Calculated properties

Crystal, Space group, System, Method, Remark, Result
MoTa2HfC4, I-4m2, "neutral Hf monovacancy, supercell of 32 atoms", r2SCAN+SOC, -, density of states within about 0.4 eV of the Fermi level 0.240 states/eV per atom
NiCo5Mn2, Cmmm, "Fe atom occupying a Mn lattice site, substituted fraction x = 1/8", DFT (PBEsol), -, density of states within about 0.4 eV of the Fermi level 1.492 states/eV per atom; spin polarisation near the Fermi level 35.64 %; net spin moment of the cell 20.66 μB; largest spin moment on one atom 2.432 μB
SnNi8Mg3, Cm, "neutral Ni monovacancy (site 3 of 4), supercell of 36 atoms", DFT-LDA, -, density of states within about 0.4 eV of the Fermi level 0.988 states/eV per atom
Pt3Mo8W, P2/m, -, optB88-vdW, -, density of states within about 0.4 eV of the Fermi level 0.858 states/eV per atom
Al3Ir, P63/mmc, "Pt atom occupying an Ir lattice site, doped with 25% platinum", rMS-RPBEl, -, density of states within about 0.4 eV of the Fermi level 0.193 states/eV per atom
Ga4PtRu2, I4/mmm, -, DFT (PBEsol), -, density of states within about 0.4 eV of the Fermi level 0.415 states/eV per atom
Pd9VNb2, P4/mmm, "neutral B interstitial, supercell of 24 atoms", TASK, -, density of states within about 0.4 eV of the Fermi level 0.694 states/eV per atom; spin polarisation near the Fermi level 65.10 %; net spin moment of the cell 9.335 μB; largest spin moment on one atom 2.688 μB
RuLa3, Pnma, -, r2SCAN+rVV10, -, density of states within about 0.4 eV of the Fermi level 1.056 states/eV per atom
GaAu2Y3Mg3, P-62m, "neutral Au antisite on the Y site, supercell of 27 atoms", r2SCAN+SOC, -, density of states within about 0.4 eV of the Fermi level 0.568 states/eV per atom
InCu3O6, C2/m, -, BLYP, -, density of states within about 0.4 eV of the Fermi level 0.654 states/eV per atom
Y8SbTe4Se3, R-3m, -, r2SCAN+rVV10, -, density of states within about 0.4 eV of the Fermi level 0.432 states/eV per atom
Nb4MoCN4, P3m1, "neutral Nb-on-Mo antisite, 40-atom cell", optB88-vdW, -, density of states within about 0.4 eV of the Fermi level 0.213 states/eV per atom
Zn3NiFeV, I4/mmm, -, PBEsol+SOC, doubtful, "density of states within about 0.4 eV of the Fermi level 0.814 states/eV per atom; largest spin moment on one atom 2.365 μB; largest orbital moment on one atom, in size 0.068 μB"
La3PSe2, Immm, -, DFT (PBEsol), -, density of states within about 0.4 eV of the Fermi level 0.460 states/eV per atom
Pd7Ca, Fm-3m, "neutral Ca monovacancy, supercell of 32 atoms", BEEF-vdW, -, density of states within about 0.4 eV of the Fermi level 1.349 states/eV per atom
Ni6PtFe7, P4/mmm, "Mn atom occupying a Fe lattice site (site 1 of 4), doped with 14.3% manganese", AM05, -, density of states within about 0.4 eV of the Fermi level 0.928 states/eV per atom; spin polarisation near the Fermi level -21.76 %; net spin moment of the cell 21.4 μB; largest spin moment on one atom 2.609 μB
GaNb6Ti, Amm2, "Zr atom occupying a Ti lattice site, substituted fraction x = 1/4", r2SCAN+SOC, -, density of states within about 0.4 eV of the Fermi level 0.993 states/eV per atom
LaYSbBi, R3m, "As atom occupying a Sb lattice site, substituted fraction x = 1/7", r2SCAN meta-GGA, -, density of states within about 0.4 eV of the Fermi level 0.134 states/eV per atom
PuPd2Si2, Fmmm, -, r2SCAN meta-GGA, -, density of states within about 0.4 eV of the Fermi level 0.967 states/eV per atom; largest spin moment on one atom 4.975 μB
Zr3HfSTe7, P3m1, "Ti atom occupying a Hf lattice site, substituted fraction x = 1/4", HSE06+D3(BJ), -, density of states within about 0.4 eV of the Fermi level 0.205 states/eV per atom
InCu4Pd, F-43m, "neutral H interstitial, supercell of 24 atoms", AM05, -, density of states within about 0.4 eV of the Fermi level 0.335 states/eV per atom
L12 Cu3Au, -, "Sb atom occupying an Au lattice site, substituted fraction x = 1/8", GAM, -, density of states within about 0.4 eV of the Fermi level 0.279 states/eV per atom
Ga4AlAsSb4, R3m, "Ge substituting for Ga (site 4 of 4), 25% Ge", DFT (PBEsol), -, density of states within about 0.4 eV of the Fermi level 0.229 states/eV per atom
Ga2CuTa, P4/mmm, "Hf atom occupying a Ta lattice site, substituted fraction x = 1/8", DFT (PBEsol), -, density of states within about 0.4 eV of the Fermi level 0.237 states/eV per atom
Mo2LaSi2C, P4/mmm, "N atom occupying a C lattice site, doped with 12.5% nitrogen", HSE06 hybrid DFT, -, density of states within about 0.4 eV of the Fermi level 0.342 states/eV per atom
SnGaY2Ge, Cm, -, HSE06 hybrid DFT, -, density of states within about 0.4 eV of the Fermi level 0.404 states/eV per atom; energy of mixing from Y2GaGe2 and Y2GaSn2 in the Immm structure 20.91 meV/atom
NbSe2, P63/mmc, "Ta atom occupying a Nb lattice site (site 1 of 2), substituted fraction x = 1/12", r2SCAN+D3(BJ), -, density of states within about 0.4 eV of the Fermi level 0.598 states/eV per atom
HfNbMnCo, F-43m, "neutral Hf vacancy, 32-atom cell", r2SCAN meta-GGA, -, density of states within about 0.4 eV of the Fermi level 0.542 states/eV per atom; spin polarisation near the Fermi level 41.59 %; net spin moment of the cell 6.159 μB; largest spin moment on one atom 1.387 μB
ZrNi2Si2, I4/mmm, -, r2SCAN+SOC, -, density of states within about 0.4 eV of the Fermi level 0.584 states/eV per atom
TaNb2Ru5, Pbam, -, HSE06 hybrid DFT, -, density of states within about 0.4 eV of the Fermi level 0.329 states/eV per atom
Y8SiBi3Te4, R-3m, "neutral Te monovacancy (site 2 of 2), supercell of 32 atoms", AM05, -, density of states within about 0.4 eV of the Fermi level 0.410 states/eV per atom
Pt2CuAl, P4/mmm, "Rh substituting for Pt, 1 in 16", GAM, -, density of states within about 0.4 eV of the Fermi level 0.253 states/eV per atom